| crystal | symmetry | system | theory | remark | result |
|---|---|---|---|---|---|
| Zr3Fe | P4/mmm | Mn substituting for Fe, 1 in 8 | PBEsol | - | lattice constant a 3.186 Å; lattice constant c 7.345 Å; mean distance from the doped site to its 8 nearest neighbours 2.724 Å; change in volume per atom -0.095 % |
| Zn₂ZrGe₂(100) | Cmcm | slab thickness = 7.6 Å | r2SCAN+D3(BJ)-ATM | - | work function 4.57 eV |
| ordered In₀.₂₅Al₀.₇₅P₀.₅Sb₀.₅(112̄0) | R3m | slab thickness = 6.3 Å | r2SCAN | - | ionization energy 5.31 eV |
| ordered Mg₀.₅Cd₀.₂₅Zn₀.₂₅S | P3m1 | Mgᵢ (q = 0), supercell size: 48 atoms, reference: pure elements | optPBE-vdW | doubtful: it includes the strain energy of another functional's geometry | formation energy 1.20 eV |
| ZnSiO₃ | Ibam | Mn(Zn), 1 in every 8 substituted | r2SCAN | - | computed widest gap near the Fermi level 2.430 eV; computed gap between filled and empty levels 2.430 eV |
| Sr₃Ti₂AlO₉ | P3̄m1 | V(O) (q = 0) (next to 1 Al and 1 Ti), simulation box of 45 atoms | r2SCAN | - | mean outward shift of the defect site's first shell of neighbours 0.207 Å; largest shift of a host atom 0.265 Å |
| Co₂ZnGe(110) | P4/mmm | slab thickness = 6.0 Å | HSE06 | doubtful: it includes the strain energy of another functional's geometry | surface energy 1.52 J/m² |
| Yb₃Si₅ | P31m | Zn(Si) (3-fold site), 1 in every 15 substituted | PET-OMat-S (machine-learned potential) | - | substitution energy 0.10 eV |
| Fe₄Al₃Ge | P4/mmm | Pb(Al) (site 2 of 2), 1 in every 12 substituted | PBEsol+DMFT | - | largest lasting moment of a d shell in the paramagnet 0.523 μB; largest instantaneous moment of a d shell 1.719 μB |
| Y₃MnAl₃Si₂(101̄0) | P6̄2m | slab thickness = 5.9 Å | r2SCAN | not the ground state | work function 3.15 eV |
| ordered Mg₀.₇₅Zn₀.₂₅Pt | I4/mmm | - | r2SCAN+SOC | - | density of states within about 0.4 eV of the Fermi level 0.233 states/eV per atom |
| KNaLiRhH₆ | F4̄3m | - | PBEsol+DMFT | - | computed band gap 2.78 eV |
| SiBiTe₃ | - | V(Si) (q = 0) in a sheet, simulation box of 30 atoms | PBEsol | - | work function 5.18 eV |
| NaBeAs | P6₃/mmc | Pb(Na), 1 in every 8 substituted | mBJ | doubtful | net spin moment of the cell 0.469 μB; largest spin moment on one atom 0.119 μB |
| Sr₄Ir₂CdIn₃ | Cm | - | optB88-vdW | doubtful: it includes the strain energy of another functional's geometry | energy of mixing from Sr2IrCd2 and Sr2IrIn2 in the C2/m structure 10.35 meV/atom |
| ordered In₀.₆₂₅Al₀.₃₇₅As | Pm | V(In) (q = 0) (site 2 of 5), supercell size: 32 atoms, reference: pure elements | r2SCAN+D3(BJ) | doubtful: it includes the strain energy of another functional's geometry | formation energy 3.83 eV |